Simulation summary

Calculations on CaZn₂Te₃ in Cc, #9 with r2SCAN's bands fitted to HSE06's (with spin-orbit coupling) yield a HSE06 band gap of the underlying bands, including spin–orbit coupling of 2.23 eV.
Calculations on Sr₂P₂Se₆ in P2₁/c, #14 with r2SCAN's bands fitted to HSE06's (with spin-orbit coupling) yield a HSE06 band gap of the underlying bands, including spin–orbit coupling of 3.16 eV.
Calculations on tetradymite-type Bi₂Te₂Se in R-3m, #166 with r2SCAN's bands fitted to HSE06's (with spin-orbit coupling) yield a HSE06 band gap of the underlying bands, including spin–orbit coupling of 0.27 eV.
Calculations on WSe₂ in R3m, #160 with r2SCAN's bands fitted to HSE06's (with spin-orbit coupling) yield a HSE06 band gap of the underlying bands, including spin–orbit coupling of 1.09 eV.
Calculations on ordered ZnSe₀.₈S₀.₂ in I-4, #82 (temperature: 900, bands: hse06, carriers: holes, doping: 19) with r2SCAN's bands fitted to HSE06's (with spin-orbit coupling) yield a HSE06 band gap of the underlying bands, including spin–orbit coupling of 2.38 eV.
Calculations on half-Heusler ScNiSb with r2SCAN's bands fitted to HSE06's (with spin-orbit coupling) yield a HSE06 band gap of the underlying bands, including spin–orbit coupling of 0.35 eV.
Calculations on SrBiO2Cl in Cmcm with r2SCAN's bands fitted to HSE06's (with spin-orbit coupling) yield a HSE06 band gap of the underlying bands, including spin–orbit coupling of 4.27 eV.
With r2SCAN's bands fitted to HSE06's (with spin-orbit coupling), we obtain for AgCuCdSiSe4 in I-4 a HSE06 band gap of the underlying bands, including spin–orbit coupling of 1.32 eV.
With r2SCAN's bands fitted to HSE06's (with spin-orbit coupling), we obtain for MgCN₂ in R-3m, #166 a HSE06 band gap of the underlying bands, including spin–orbit coupling of 5.05 eV.
Calculations on BiRhTe in P2₁3, #198 with r2SCAN's bands fitted to HSE06's (with spin-orbit coupling) yield a HSE06 band gap of the underlying bands, including spin–orbit coupling of 0.27 eV.
With r2SCAN's bands fitted to HSE06's (with spin-orbit coupling), we obtain for SrP in P-62m a HSE06 band gap of the underlying bands, including spin–orbit coupling of 1.11 eV.
Calculations on K2PtO2 in Immm with r2SCAN's bands fitted to HSE06's (with spin-orbit coupling) yield a HSE06 band gap of the underlying bands, including spin–orbit coupling of 2.76 eV.
With r2SCAN's bands fitted to HSE06's (with spin-orbit coupling), we obtain for Cu₂ZnSiTe₄ in I-42m, #121 a HSE06 band gap of the underlying bands, including spin–orbit coupling of 0.98 eV.
Calculations on CaSnCl₄ in C2/m, #12 with r2SCAN's bands fitted to HSE06's (with spin-orbit coupling) yield a HSE06 band gap of the underlying bands, including spin–orbit coupling of 3.84 eV.
Calculations on wurtzite-stannite Cu₂ZnSiS₄ with r2SCAN's bands fitted to HSE06's (with spin-orbit coupling) yield a HSE06 band gap of the underlying bands, including spin–orbit coupling of 2.67 eV.
Calculations on ordered Mg₀.₂₅Cd₀.₇₅Se in I-42m, #121 with r2SCAN's bands fitted to HSE06's (with spin-orbit coupling) yield a HSE06 band gap of the underlying bands, including spin–orbit coupling of 1.92 eV.
With r2SCAN's bands fitted to HSE06's (with spin-orbit coupling), we obtain for ordered In₀.₅Ga₀.₅N in I-42d, #122 a HSE06 band gap of the underlying bands, including spin–orbit coupling of 1.50 eV.
Calculations on CdBe₂Se₃ in Cmc2₁, #36 (temperature: 600, bands: hse06, carriers: holes, doping: 19) with r2SCAN's bands fitted to HSE06's (with spin-orbit coupling) yield a HSE06 band gap of the underlying bands, including spin–orbit coupling of 3.30 eV.
Calculations on CsLuZnTe₃ in Cmcm, #63 with r2SCAN's bands fitted to HSE06's (with spin-orbit coupling) yield a HSE06 band gap of the underlying bands, including spin–orbit coupling of 1.81 eV.
With r2SCAN's bands fitted to HSE06's (with spin-orbit coupling), we obtain for MgAl₂SiN₄ in Pmn2₁, #31 (temperature: 900, bands: hse06, carriers: holes, doping: 19) a HSE06 band gap of the underlying bands, including spin–orbit coupling of 5.69 eV.
Calculations on Mg3Te2Se in Cc with r2SCAN's bands fitted to HSE06's (with spin-orbit coupling) yield a HSE06 band gap of the underlying bands, including spin–orbit coupling of 2.98 eV.
Calculations on La2GeCl2 in R-3m (temperature: 900, bands: hse06, carriers: holes, doping: 19) with r2SCAN's bands fitted to HSE06's (with spin-orbit coupling) yield a HSE06 band gap of the underlying bands, including spin–orbit coupling of 0.66 eV.
Calculations on InSb₃Se₆ in R3m, #160 with r2SCAN's bands fitted to HSE06's (with spin-orbit coupling) yield a HSE06 band gap of the underlying bands, including spin–orbit coupling of 0.22 eV.
With r2SCAN's bands fitted to HSE06's (with spin-orbit coupling), we obtain for MgBeGe₂As₄ in I-4, #82 a HSE06 band gap of the underlying bands, including spin–orbit coupling of 1.16 eV.
With r2SCAN's bands fitted to HSE06's (with spin-orbit coupling), we obtain for Mg₃Se₂S in Cc, #9 a HSE06 band gap of the underlying bands, including spin–orbit coupling of 3.70 eV.
Calculations on BeGeP2 in I-42d (temperature: 300, bands: hse06, carriers: holes, doping: 19) with r2SCAN's bands fitted to HSE06's (with spin-orbit coupling) yield a HSE06 band gap of the underlying bands, including spin–orbit coupling of 1.56 eV.
With r2SCAN's bands fitted to HSE06's (with spin-orbit coupling), we obtain for BiSe₂ in C2/m, #12 a HSE06 band gap of the underlying bands, including spin–orbit coupling of 0.70 eV.
With r2SCAN's bands fitted to HSE06's (with spin-orbit coupling), we obtain for RbK₂Au₃P₂ in R-3m, #166 a HSE06 band gap of the underlying bands, including spin–orbit coupling of 1.42 eV.
Calculations on IrTe₆I₃ in R-3c, #167 with r2SCAN's bands fitted to HSE06's (with spin-orbit coupling) yield a HSE06 band gap of the underlying bands, including spin–orbit coupling of 1.16 eV.
Calculations on Ag₂MgGeS₄ in P-42m, #111 with r2SCAN's bands fitted to HSE06's (with spin-orbit coupling) yield a HSE06 band gap of the underlying bands, including spin–orbit coupling of 1.66 eV.
With r2SCAN's bands fitted to HSE06's (with spin-orbit coupling), we obtain for Cu₂GaAlTe₄ in I-4, #82 a HSE06 band gap of the underlying bands, including spin–orbit coupling of 1.39 eV.
With r2SCAN's bands fitted to HSE06's (with spin-orbit coupling), we obtain for wurtz-stannite Ag₂CdGeS₄ a HSE06 band gap of the underlying bands, including spin–orbit coupling of 1.77 eV.